DFT results

- trigonal MoVS3Se (space group P3m1), -0.75% uniaxial deformation along [1-100]: PBE+D3(BJ) ⟨ε⊥⟩ 0.150 %
- tetragonal Li2SrTaNbO7 (space group I4mm), -1% uniaxial deformation along [001]: GGA-PBEsol ⟨ε⊥⟩ 0.147 %
- hexagonal TiNbAlC (space group P-6m2), +3% uniaxial deformation along [0001]: GGA-PBEsol ⟨ε⊥⟩ -0.596 %
- CuGaCr4S8 (space group F-43m), -1% uniaxial strain along [111]: GGA-PBE (remark: doubtful) ⟨ε⊥⟩ 0.231 %
- tetragonal KNaFeF4 (space group I4mm), +2% uniaxial deformation along [001]: GGA-PBEsol ⟨ε⊥⟩ -0.526 %
- tetragonal InGaN2 (space group P-4m2), +3% uniaxial deformation along [001]: GGA-PBEsol ⟨ε⊥⟩ -1.096 %
- tetragonal Fe6CoPt (space group P4/mmm), -3% uniaxial deformation along [110]: GGA-PBE ⟨ε⊥⟩ 1.130 %
- rutile TiO2 (space group P4_2/mnm), +2.4% uniaxial deformation along [001]: GGA-PBE ⟨ε⊥⟩ -0.824 %
- trigonal Nb2C (space group P-3m1), +0.75% uniaxial deformation along [11-20]: GGA-PBE ⟨ε⊥⟩ -0.335 %
- trigonal Ge5Si3 (space group P3m1), +1% uniaxial deformation along [11-20]: GGA-PBE ⟨ε⊥⟩ -0.181 %
- trigonal LaYO3 (space group P3m1), +2.4% uniaxial deformation along [1-100]: GGA-PBE ⟨ε⊥⟩ -0.996 %
- tetragonal Ti3NbCo8 (space group P-4m2), +2% uniaxial deformation along [110]: GGA-PBEsol ⟨ε⊥⟩ -0.603 %
- rhombohedral Hf3Ti2N5 (space group R-3m), -2% uniaxial deformation along [0001]: GGA-PBE ⟨ε⊥⟩ 0.601 %
- Nb3Mo3Co7 (space group R3m), -2% uniaxial strain along [0001]: DFT-LDA ⟨ε⊥⟩ 0.534 %
- wurtzite LiBr (space group P63mc), -1.5% uniaxial strain along [1-100]: GGA-PBEsol ⟨ε⊥⟩ 0.564 %
- chalcopyrite MgSiN2 (space group I-42d), +3% uniaxial deformation along [110]: GGA-PBEsol ⟨ε⊥⟩ -1.206 %
- rhombohedral InGa3Al2P6 (space group R3), +1% uniaxial deformation along [1-100]: GGA-PBEsol ⟨ε⊥⟩ -0.241 %
- NbMoS4 (space group R3m), +1.6% uniaxial strain along [1-100]: PBE+D3(BJ) ⟨ε⊥⟩ -0.335 %
- MgTa2O6 (space group P42/mnm), +2.4% uniaxial strain along [001]: GGA-PBEsol ⟨ε⊥⟩ -0.699 %
- tetragonal Ti2Ta2Co5Ni (space group P4mm), -2% uniaxial deformation along [001]: GGA-PBEsol ⟨ε⊥⟩ 0.904 %
- α-cristobalite GeO2 (space group P41212), +0.5% uniaxial strain along [110]: GGA-PBEsol ⟨ε⊥⟩ -0.117 %
- tetragonal MnCoPt3Pd3 (space group P-4m2), -2.4% uniaxial deformation along [001]: GGA-PBE ⟨ε⊥⟩ 0.973 %
- corundum-type In2O3, +3% uniaxial deformation along [0001]: GGA-PBEsol ⟨ε⊥⟩ -0.779 %
- tetragonal YSc2AlN4 (space group I4/mmm), -3.6% uniaxial deformation along [001]: GGA-PBE ⟨ε⊥⟩ 1.134 %